r2SCAN+DMFT on the frontier bands at 600 K gives SmVO3 (space group Pnma) (bands: r2scan, kelvin: 600) (remark: 4f moments left out) an instantaneous local moment along one axis by DMFT on the frontier bands of 1.99 μB.